Relaxed structures from a DFT study of these cases:
- Ti in place of one Ta atom 0.6 Å below the N-terminated ε-TaN(10-11) surface
- Ti in place of one Ta atom 0.9 Å below the N-terminated ε-TaN(10-11) surface
- Ti in place of one Ta atom 3.3 Å below the N-terminated ε-TaN(10-11) surface
- Ti in place of one Ta atom 3.7 Å below the N-terminated ε-TaN(10-11) surface

They can include metastable forms, forms that only their symmetry keeps from distorting, and reference structures, such as a clean host or a free molecule. Many lattices were held, and may come from another functional. Learned potentials proposed many of the starting structures, and made any amorphous part.

A slab (45 N, 44 Ta and 1 Ti atoms), relaxed in rev-vdW-DF2 with the first 33 atoms held:
90
Lattice="9.488 0 0 -3.4012 8.8574 0 0 0 25.2" pbc="T T F"
N 0.359 2.33 5.5
N 5.551 5.282 5.5
N 1.255 8.235 5.5
Ta 6.535 0.306 6.053
Ta 2.239 3.258 6.053
Ta -2.057 6.211 6.053
Ta 0.359 0.523 6.462
N 7.238 2.316 6.462
Ta 5.551 3.475 6.462
N 2.942 5.268 6.462
Ta 1.254 6.428 6.462
N -1.355 8.221 6.462
Ta 3.671 0.74 6.87
Ta -0.625 3.692 6.87
Ta 4.566 6.645 6.87
N 3.864 2.828 7.423
N -0.433 5.78 7.423
N 4.759 8.732 7.423
N 5.551 0.68 7.949
N 1.254 3.633 7.949
N 6.446 6.585 7.949
Ta 7.431 1.608 8.502
Ta 3.134 4.561 8.502
Ta -1.162 7.513 8.502
N 2.942 0.666 8.91
Ta 1.254 1.825 8.91
N -1.355 3.619 8.91
Ta 6.446 4.778 8.91
N 3.837 6.571 8.91
Ta 2.15 7.73 8.91
Ta 4.566 2.043 9.318
Ta 0.27 4.995 9.318
Ta 5.462 7.948 9.318
N -0.429 1.18 9.876
N 4.763 4.131 9.879
N 0.466 7.084 9.877
N 6.445 1.981 10.406
N 2.15 4.932 10.403
N -2.147 7.884 10.404
Ta 8.328 2.916 10.952
Ta 4.032 5.867 10.951
Ta -0.265 8.82 10.95
Ta 6.449 0.175 11.358
N 3.838 1.972 11.369
Ta 2.153 3.128 11.359
N -0.459 4.925 11.369
Ta -2.146 6.078 11.359
N 4.733 7.878 11.365
Ta 0.273 0.398 11.772
Ta 5.465 3.35 11.782
Ta 1.169 6.301 11.773
N 0.467 2.488 12.323
N 5.659 5.437 12.325
N 1.362 8.392 12.32
N 2.156 0.33 12.846
N 3.048 6.24 12.846
N 7.348 3.288 12.853
Ta 4.034 1.264 13.421
Ta -0.267 4.218 13.426
Ta 4.931 7.172 13.416
N 9.038 0.315 13.807
Ta 7.358 1.478 13.807
N 4.74 3.272 13.822
Ta 3.053 4.429 13.804
N 0.44 6.219 13.803
Ta -1.244 7.378 13.806
Ta 1.169 1.69 14.223
Ta 6.366 4.661 14.245
Ta 2.059 7.603 14.225
N 5.659 0.838 14.76
N 1.362 3.783 14.754
N 6.539 6.74 14.755
N 3.045 1.587 15.304
N -1.241 4.562 15.335
N 3.94 7.506 15.298
Ta 4.948 2.648 15.9
Ta 0.681 5.588 15.871
Ta 5.866 8.534 15.887
Ta 8.186 2.691 16.213
Ta 3.87 5.654 16.22
Ta -0.435 8.577 16.222
N 0.446 1.667 16.276
N 5.596 4.646 16.258
N 1.333 7.575 16.283
Ti -2.257 6.033 16.518
Ta 6.382 0.132 16.553
Ta 2.083 3.077 16.553
N 6.529 2.037 17.11
N 2.221 4.975 17.121
N -2.077 7.886 17.084

A slab (45 N, 44 Ta and 1 Ti atoms), relaxed in rev-vdW-DF2 with the first 33 atoms held:
90
Lattice="9.488 0 0 -3.4012 8.8574 0 0 0 25.2" pbc="T T F"
N 0.359 2.33 5.5
N 5.551 5.282 5.5
N 1.255 8.235 5.5
Ta 6.535 0.306 6.053
Ta 2.239 3.258 6.053
Ta -2.057 6.211 6.053
Ta 0.359 0.523 6.462
N 7.238 2.316 6.462
Ta 5.551 3.475 6.462
N 2.942 5.268 6.462
Ta 1.254 6.428 6.462
N -1.355 8.221 6.462
Ta 3.671 0.74 6.87
Ta -0.625 3.692 6.87
Ta 4.566 6.645 6.87
N 3.864 2.828 7.423
N -0.433 5.78 7.423
N 4.759 8.732 7.423
N 5.551 0.68 7.949
N 1.254 3.633 7.949
N 6.446 6.585 7.949
Ta 7.431 1.608 8.502
Ta 3.134 4.561 8.502
Ta -1.162 7.513 8.502
N 2.942 0.666 8.91
Ta 1.254 1.825 8.91
N -1.355 3.619 8.91
Ta 6.446 4.778 8.91
N 3.837 6.571 8.91
Ta 2.15 7.73 8.91
Ta 4.566 2.043 9.318
Ta 0.27 4.995 9.318
Ta 5.462 7.948 9.318
N -0.429 1.179 9.877
N 4.763 4.131 9.878
N 0.466 7.084 9.877
N 6.445 1.98 10.405
N 2.15 4.932 10.404
N -2.147 7.885 10.405
Ta 8.329 2.916 10.951
Ta 4.033 5.868 10.951
Ta -0.265 8.822 10.95
Ta 6.447 0.175 11.358
N 3.837 1.972 11.371
Ta 2.154 3.128 11.36
N -0.457 4.924 11.368
Ta -2.142 6.081 11.362
N 4.733 7.878 11.366
Ta 0.273 0.399 11.776
Ta 5.465 3.348 11.777
Ta 1.169 6.301 11.774
N 0.47 2.487 12.323
N 5.659 5.439 12.323
N 1.361 8.393 12.319
N 2.154 0.331 12.849
N 7.349 3.287 12.848
N 3.051 6.24 12.847
Ta 4.027 1.261 13.432
Ta -0.259 4.217 13.419
Ta 4.928 7.173 13.419
N 9.035 0.317 13.813
Ta 7.354 1.476 13.806
N 4.739 3.266 13.813
Ta 3.06 4.43 13.806
N 0.44 6.221 13.808
Ta -1.245 7.375 13.79
Ta 1.17 1.694 14.235
Ta 6.359 4.648 14.228
Ta 2.056 7.605 14.227
N 5.656 0.838 14.756
N 1.363 3.792 14.758
N 6.553 6.741 14.752
N 3.047 1.578 15.332
N -1.248 4.547 15.299
N 3.943 7.504 15.298
Ta 4.944 2.65 15.888
Ta 0.655 5.62 15.89
Ta 5.866 8.556 15.897
Ta 8.154 2.696 16.225
Ta 3.878 5.653 16.224
Ti -0.423 8.576 16.205
N 0.421 1.7 16.283
N 5.626 4.639 16.276
N 1.322 7.606 16.272
Ta 6.371 0.118 16.547
Ta 2.082 3.089 16.546
Ta -2.2 6.059 16.551
N 6.496 2.018 17.122
N 2.219 4.99 17.113
N -2.057 7.939 17.09

A slab (45 N, 44 Ta and 1 Ti atoms), relaxed in rev-vdW-DF2 with the first 33 atoms held:
90
Lattice="9.488 0 0 -3.4012 8.8574 0 0 0 25.2" pbc="T T F"
N 0.359 2.33 5.5
N 5.551 5.282 5.5
N 1.255 8.235 5.5
Ta 6.535 0.306 6.053
Ta 2.239 3.258 6.053
Ta -2.057 6.211 6.053
Ta 0.359 0.523 6.462
N 7.238 2.316 6.462
Ta 5.551 3.475 6.462
N 2.942 5.268 6.462
Ta 1.254 6.428 6.462
N -1.355 8.221 6.462
Ta 3.671 0.74 6.87
Ta -0.625 3.692 6.87
Ta 4.566 6.645 6.87
N 3.864 2.828 7.423
N -0.433 5.78 7.423
N 4.759 8.732 7.423
N 5.551 0.68 7.949
N 1.254 3.633 7.949
N 6.446 6.585 7.949
Ta 7.431 1.608 8.502
Ta 3.134 4.561 8.502
Ta -1.162 7.513 8.502
N 2.942 0.666 8.91
Ta 1.254 1.825 8.91
N -1.355 3.619 8.91
Ta 6.446 4.778 8.91
N 3.837 6.571 8.91
Ta 2.15 7.73 8.91
Ta 4.566 2.043 9.318
Ta 0.27 4.995 9.318
Ta 5.462 7.948 9.318
N -0.427 1.178 9.877
N 4.762 4.131 9.877
N 0.466 7.084 9.874
N 6.446 1.979 10.404
N 2.149 4.932 10.405
N -2.147 7.882 10.405
Ta 8.33 2.915 10.95
Ta 4.031 5.868 10.951
Ta -0.269 8.817 10.957
Ta 6.448 0.174 11.358
N 3.837 1.971 11.366
Ta 2.153 3.126 11.358
N -0.46 4.927 11.365
Ta -2.146 6.078 11.352
N 4.733 7.877 11.364
Ta 0.281 0.393 11.778
Ta 5.464 3.348 11.775
Ta 1.163 6.304 11.779
N 0.468 2.489 12.32
N 5.661 5.441 12.317
N 1.362 8.393 12.319
N 7.347 3.287 12.843
N 3.052 6.244 12.846
N 2.155 0.31 12.859
Ta 4.026 1.26 13.417
Ta -0.261 4.231 13.413
Ta 4.941 7.172 13.416
N 9.038 0.317 13.81
Ta 7.357 1.478 13.801
N 4.738 3.269 13.811
Ta 3.059 4.433 13.802
N 0.422 6.239 13.807
Ti -1.228 7.387 13.804
Ta 1.172 1.691 14.219
Ta 6.361 4.658 14.217
Ta 2.054 7.602 14.221
N 1.363 3.792 14.749
N 6.582 6.753 14.735
N 5.661 0.842 14.753
N 3.043 1.598 15.302
N -1.253 4.56 15.292
N 3.939 7.508 15.293
Ta 4.952 2.649 15.888
Ta 0.654 5.608 15.875
Ta 5.854 8.552 15.884
Ta 8.181 2.711 16.219
Ta 3.886 5.661 16.22
Ta -0.408 8.611 16.231
N 0.435 1.689 16.278
N 5.63 4.637 16.275
N 1.335 7.592 16.277
Ta 6.382 0.139 16.548
Ta 2.081 3.094 16.547
Ta -2.22 6.053 16.532
N 6.527 2.038 17.112
N 2.227 4.994 17.104
N -2.065 7.947 17.11

A slab (45 N, 44 Ta and 1 Ti atoms), relaxed in rev-vdW-DF2 with the first 33 atoms held:
90
Lattice="9.488 0 0 -3.4012 8.8574 0 0 0 25.2" pbc="T T F"
N 0.359 2.33 5.5
N 5.551 5.282 5.5
N 1.255 8.235 5.5
Ta 6.535 0.306 6.053
Ta 2.239 3.258 6.053
Ta -2.057 6.211 6.053
Ta 0.359 0.523 6.462
N 7.238 2.316 6.462
Ta 5.551 3.475 6.462
N 2.942 5.268 6.462
Ta 1.254 6.428 6.462
N -1.355 8.221 6.462
Ta 3.671 0.74 6.87
Ta -0.625 3.692 6.87
Ta 4.566 6.645 6.87
N 3.864 2.828 7.423
N -0.433 5.78 7.423
N 4.759 8.732 7.423
N 5.551 0.68 7.949
N 1.254 3.633 7.949
N 6.446 6.585 7.949
Ta 7.431 1.608 8.502
Ta 3.134 4.561 8.502
Ta -1.162 7.513 8.502
N 2.942 0.666 8.91
Ta 1.254 1.825 8.91
N -1.355 3.619 8.91
Ta 6.446 4.778 8.91
N 3.837 6.571 8.91
Ta 2.15 7.73 8.91
Ta 4.566 2.043 9.318
Ta 0.27 4.995 9.318
Ta 5.462 7.948 9.318
N -0.429 1.179 9.875
N 4.763 4.131 9.875
N 0.466 7.085 9.877
N 6.445 1.978 10.404
N 2.149 4.929 10.402
N -2.145 7.886 10.403
Ta 8.327 2.914 10.949
Ta 4.031 5.865 10.949
Ta -0.257 8.831 10.969
Ta 6.439 0.173 11.361
N 3.844 1.969 11.366
Ta 2.16 3.12 11.357
N -0.461 4.923 11.364
Ta -2.145 6.081 11.355
N 4.729 7.876 11.363
Ta 0.274 0.395 11.775
Ta 5.452 3.338 11.779
Ta 1.169 6.302 11.773
N 0.469 2.486 12.317
N 5.657 5.438 12.315
N 1.357 8.392 12.324
N 2.157 0.342 12.842
N 7.344 3.283 12.842
N 3.05 6.237 12.845
Ti 4.033 1.265 13.407
Ta -0.263 4.216 13.412
Ta 4.927 7.172 13.411
N 9.033 0.315 13.809
Ta 7.346 1.472 13.801
N 4.741 3.254 13.798
Ta 3.067 4.419 13.796
N 0.44 6.219 13.808
Ta -1.238 7.39 13.795
Ta 1.18 1.687 14.215
Ta 6.353 4.645 14.215
Ta 2.054 7.613 14.21
N 5.646 0.83 14.739
N 1.365 3.786 14.745
N 6.554 6.743 14.746
N 3.041 1.6 15.28
N -1.255 4.547 15.293
N 3.934 7.501 15.292
Ta 4.937 2.626 15.85
Ta 0.653 5.596 15.884
Ta 5.846 8.549 15.884
Ta 8.168 2.696 16.218
Ta 3.884 5.648 16.215
Ta -0.416 8.615 16.206
N 0.431 1.68 16.273
N 5.627 4.626 16.266
N 1.327 7.585 16.267
Ta 6.368 0.134 16.537
Ta 2.078 3.081 16.539
Ta -2.218 6.04 16.542
N 6.51 2.031 17.099
N 2.229 4.983 17.104
N -2.069 7.938 17.105
